Relaxed structures from a DFT study of W substituting for Sc at the Σ11 (113)[1-10] symmetric tilt grain boundary in L12 Al3Sc

They can include metastable forms and reference structures, such as a clean host or a free molecule. Learned potentials proposed many of the starting structures, and made any amorphous part.

A slab (Al132Sc43W), relaxed in r2SCAN with the first 24 atoms held:
176
Lattice="11.5587 0 0 -2.8897 9.5839 0 0 0 39.16" pbc="T T F"
Sc -1.445 7.403 18.724
Sc 4.334 7.403 18.724
Al -0.007 2.579 18.839
Al 2.896 2.579 18.839
Al 5.773 2.579 18.839
Al 8.675 2.579 18.839
Al 1.444 7.412 18.81
Al 7.224 7.412 18.81
Al 4.334 4.71 20.189
Al 10.114 4.71 20.189
Sc 1.444 4.84 20.193
Sc 7.224 4.84 20.193
Al 0.034 9.574 20.193
Al 2.855 9.574 20.193
Al 5.814 9.574 20.193
Al 8.635 9.574 20.193
Al -0.008 2.581 21.546
Al 2.897 2.581 21.546
Al 5.772 2.581 21.546
Al 8.677 2.581 21.546
Al 1.444 7.412 21.581
Al 7.224 7.412 21.581
Sc -1.445 7.401 21.663
Sc 4.334 7.401 21.663
Sc 1.43 4.726 6.515
Sc 7.249 4.718 6.509
Al -1.436 5.042 6.542
Al 11.524 0.036 6.589
Al 3.023 0.147 6.642
Al 5.624 0.117 6.644
Al 4.337 4.755 6.597
Al 5.84 9.571 6.588
Sc 10.109 2.291 7.65
Al 2.869 6.971 7.585
Al 5.779 6.951 7.591
Al 8.626 7.029 7.591
Al 0.076 7.054 7.565
Al 7.15 2.141 7.657
Al 1.514 2.154 7.669
W 4.333 2.171 8
Al 5.763 4.327 8.947
Al 0.004 4.38 8.945
Al 8.66 4.373 8.947
Al 2.913 4.335 8.952
Sc -1.436 9.135 8.995
Sc 4.328 9.108 8.968
Al 1.444 9.165 9.018
Al 7.224 9.171 8.985
Al 8.654 1.764 10.148
Al -1.446 6.525 10.123
Al 4.336 6.505 10.108
Al 0.006 1.769 10.155
Al 2.887 1.758 10.203
Al 5.787 1.753 10.197
Sc 1.452 6.525 10.193
Sc 7.216 6.518 10.196
Al 1.443 3.931 11.432
Sc 4.336 3.933 11.444
Al 7.226 3.928 11.431
Sc 10.112 3.937 11.417
Al -0.002 8.704 11.44
Al 2.892 8.702 11.432
Al 5.777 8.709 11.416
Al 8.673 8.711 11.424
Sc 1.445 1.321 12.643
Sc 7.222 1.317 12.641
Al 10.112 1.317 12.643
Al 4.335 1.305 12.664
Al -0.004 6.103 12.661
Al 2.892 6.101 12.666
Al 5.775 6.105 12.662
Al 8.675 6.109 12.656
Al -0.005 3.493 13.894
Al 2.891 3.496 13.903
Al 5.778 3.496 13.9
Al 8.672 3.493 13.892
Al -1.447 8.286 13.894
Sc 1.445 8.284 13.893
Al 4.336 8.284 13.894
Sc 7.223 8.29 13.879
Al 0.001 0.883 15.12
Al 2.883 0.88 15.124
Al 5.785 0.88 15.123
Al 8.665 0.882 15.12
Al 1.444 5.67 15.14
Al 7.224 5.673 15.139
Sc -1.445 5.664 15.156
Sc 4.335 5.667 15.162
Al 0 7.85 16.344
Al 2.888 7.851 16.344
Al 5.782 7.852 16.342
Al 8.665 7.852 16.342
Sc 1.444 3.053 16.357
Al 4.335 3.054 16.388
Sc 7.224 3.053 16.357
Al 10.113 3.053 16.384
Sc 4.334 0.418 17.576
Sc 10.113 0.419 17.578
Al 1.444 0.471 17.636
Al 7.225 0.47 17.635
Al 0.008 5.196 17.639
Al 2.88 5.197 17.641
Al 5.789 5.197 17.64
Al 8.659 5.197 17.64
Al 0.01 5.197 22.746
Al 2.88 5.197 22.745
Al 5.788 5.196 22.746
Al 8.659 5.197 22.745
Sc 4.334 0.42 22.806
Sc 10.114 0.419 22.806
Al 1.445 0.47 22.753
Al 7.224 0.47 22.754
Sc 1.445 3.051 24.02
Al 4.335 3.053 24.006
Sc 7.224 3.051 24.02
Al 10.114 3.052 24.006
Al 2.888 7.854 24.05
Al 8.667 7.854 24.05
Al 0.001 7.854 24.05
Al 5.78 7.854 24.05
Sc -1.445 5.668 25.231
Al 1.445 5.673 25.228
Sc 4.334 5.668 25.231
Al 7.224 5.673 25.228
Al 0.003 0.879 25.263
Al 2.886 0.88 25.263
Al 5.783 0.879 25.263
Al 8.665 0.879 25.263
Al 0.005 3.493 26.489
Al 2.885 3.493 26.49
Al 5.784 3.493 26.49
Al 8.664 3.493 26.49
Al -1.445 8.278 26.522
Sc 1.444 8.29 26.511
Al 4.334 8.278 26.522
Sc 7.224 8.29 26.511
Sc 1.445 1.317 27.739
Al 4.334 1.319 27.718
Sc 7.224 1.318 27.739
Al 10.113 1.319 27.719
Al 0.007 6.088 27.717
Al 2.883 6.088 27.717
Al 5.786 6.088 27.718
Al 8.662 6.088 27.717
Sc 4.334 3.907 28.937
Sc 10.113 3.907 28.937
Al 1.444 3.901 29.03
Al 7.223 3.901 29.03
Al 0.012 8.729 29.002
Al 2.876 8.729 29.003
Al 5.791 8.729 29.002
Al 8.656 8.729 29.003
Al -0.001 1.753 30.217
Al 2.889 1.752 30.219
Al 5.778 1.753 30.217
Al 8.668 1.752 30.219
Al -1.445 6.54 30.157
Sc 1.444 6.509 30.167
Al 4.334 6.54 30.157
Sc 7.224 6.509 30.168
Al -0.025 4.379 31.531
Al 2.914 4.379 31.53
Al 5.754 4.379 31.531
Al 8.693 4.379 31.531
Sc -1.445 9.215 31.492
Sc 4.334 9.215 31.492
Al 1.444 9.073 31.6
Al 7.224 9.073 31.601
Al 1.445 2.369 32.603
Al 7.224 2.369 32.603
Al -0.083 6.943 32.563
Al 2.971 6.942 32.561
Al 5.695 6.943 32.562
Al 8.752 6.942 32.561
Sc 4.334 2.116 32.659
Sc 10.113 2.116 32.659

A slab (Al132Sc43W), relaxed in r2SCAN with the first 24 atoms held:
176
Lattice="11.5587 0 0 -2.8897 9.5839 0 0 0 39.16" pbc="T T F"
Sc -1.445 7.403 18.724
Sc 4.334 7.403 18.724
Al -0.007 2.579 18.839
Al 2.896 2.579 18.839
Al 5.773 2.579 18.839
Al 8.675 2.579 18.839
Al 1.444 7.412 18.81
Al 7.224 7.412 18.81
Al 4.334 4.71 20.189
Al 10.114 4.71 20.189
Sc 1.444 4.84 20.193
Sc 7.224 4.84 20.193
Al 0.034 9.574 20.193
Al 2.855 9.574 20.193
Al 5.814 9.574 20.193
Al 8.635 9.574 20.193
Al -0.008 2.581 21.546
Al 2.897 2.581 21.546
Al 5.772 2.581 21.546
Al 8.677 2.581 21.546
Al 1.444 7.412 21.581
Al 7.224 7.412 21.581
Sc -1.445 7.401 21.663
Sc 4.334 7.401 21.663
Sc 1.444 4.728 6.497
Sc 7.223 4.728 6.497
Al -1.445 4.983 6.55
Al 4.334 4.983 6.55
Al 0.08 9.555 6.59
Al 2.807 9.556 6.589
Al 5.86 9.555 6.59
Al 8.587 9.557 6.589
Al 1.444 2.104 7.559
Al 7.223 2.104 7.558
Al 0.024 6.991 7.623
Al 2.863 6.991 7.622
Al 5.804 6.991 7.623
Al 8.643 6.991 7.622
Sc 4.333 2.244 7.658
Sc 10.113 2.244 7.658
Al -0.002 4.364 8.936
Al 2.889 4.364 8.937
Al 5.777 4.364 8.936
Al 8.668 4.364 8.937
Sc -1.446 9.121 8.988
Sc 4.333 9.121 8.988
Al 1.444 9.154 8.992
Al 7.223 9.154 8.992
Al 2.877 1.758 10.149
Al 8.656 1.758 10.149
Al -1.446 6.513 10.123
Al 4.333 6.513 10.123
Al 0.011 1.759 10.15
Al 5.79 1.758 10.15
Sc 1.444 6.519 10.216
Sc 7.223 6.519 10.216
Al 1.444 3.928 11.433
Sc 4.334 3.928 11.42
Al 7.223 3.928 11.433
Sc 10.113 3.928 11.42
Al -0.006 8.705 11.429
Al 2.895 8.705 11.428
Al 5.773 8.705 11.429
Al 8.675 8.705 11.428
Sc 1.444 1.318 12.644
Al 4.334 1.313 12.64
Sc 7.223 1.318 12.644
Al 10.113 1.313 12.64
Al -0.007 6.098 12.666
Al 2.895 6.099 12.666
Al 5.773 6.098 12.666
Al 8.674 6.099 12.666
Al -0.005 3.491 13.894
Al 2.893 3.491 13.894
Al 5.775 3.491 13.894
Al 8.672 3.491 13.894
Al -1.446 8.283 13.896
Sc 1.444 8.287 13.885
Al 4.334 8.284 13.896
Sc 7.223 8.288 13.885
Al 0.001 0.883 15.119
Al 2.886 0.883 15.119
Al 5.78 0.883 15.119
Al 8.666 0.883 15.119
Al 1.444 5.669 15.141
Al 7.224 5.67 15.141
Sc -1.445 5.663 15.163
Sc 4.334 5.663 15.163
Al 0.002 7.85 16.343
Al 2.886 7.851 16.342
Al 5.781 7.851 16.343
Al 8.666 7.851 16.342
Sc 1.444 3.052 16.358
Al 4.334 3.052 16.384
Sc 7.224 3.053 16.358
Al 10.113 3.052 16.385
Sc 4.333 0.419 17.575
Sc 10.113 0.419 17.576
Al 1.444 0.47 17.633
Al 7.224 0.47 17.633
Al 0.009 5.196 17.64
Al 2.879 5.197 17.641
Al 5.789 5.196 17.64
Al 8.659 5.197 17.642
Al 0.009 5.196 22.749
Al 2.879 5.197 22.745
Al 5.789 5.196 22.746
Al 8.659 5.197 22.748
Sc 4.334 0.418 22.808
Sc 10.114 0.418 22.806
Al 1.444 0.469 22.752
Al 7.224 0.469 22.751
Sc 7.227 3.05 24.021
Sc 1.441 3.05 24.025
Al 4.335 3.055 24.003
Al 10.114 3.053 24.007
Al 0 7.848 24.05
Al 2.888 7.849 24.047
Al 5.782 7.85 24.048
Al 8.666 7.848 24.05
Sc -1.443 5.664 25.243
Al 1.444 5.668 25.235
Sc 4.332 5.668 25.236
Al 7.224 5.669 25.232
Al 0.001 0.874 25.265
Al 2.885 0.874 25.259
Al 5.785 0.874 25.256
Al 8.666 0.875 25.262
Al 0 3.491 26.503
Al 2.883 3.495 26.48
Al 5.784 3.493 26.476
Al 8.669 3.489 26.499
Al -1.445 8.269 26.527
Sc 1.443 8.273 26.5
Al 4.335 8.275 26.519
Sc 7.225 8.281 26.511
Sc 1.446 1.314 27.737
Al 4.333 1.31 27.673
Sc 7.221 1.31 27.734
Al 10.114 1.311 27.733
Al 0.008 6.084 27.748
Al 2.881 6.091 27.732
Al 5.783 6.089 27.72
Al 8.665 6.082 27.733
Sc 4.333 3.907 28.926
Al 1.435 3.917 29.023
Al 7.231 3.904 29.005
Sc 10.113 3.894 28.974
Al 0.006 8.704 28.993
Al 2.876 8.711 28.985
Al 5.795 8.719 28.994
Al 8.659 8.713 29.003
Al 2.885 1.729 30.13
Al 5.779 1.734 30.125
Al 0.011 1.742 30.226
Al 8.661 1.746 30.224
Al -1.45 6.527 30.185
Sc 1.452 6.527 30.236
Al 4.338 6.548 30.165
Sc 7.215 6.485 30.187
Al 2.943 4.39 31.539
Al 5.718 4.386 31.534
Sc -1.442 9.209 31.483
Sc 4.33 9.225 31.467
Al 0.009 4.366 31.579
Al 8.661 4.358 31.569
Al 7.224 9.084 31.567
Al 1.444 9.183 31.715
W 4.333 2.217 32.142
Al 1.614 2.317 32.623
Al 7.049 2.324 32.623
Al -0.118 6.952 32.582
Al 3.013 6.984 32.571
Al 5.709 6.987 32.572
Al 8.729 6.951 32.58
Sc 10.115 2.11 32.65
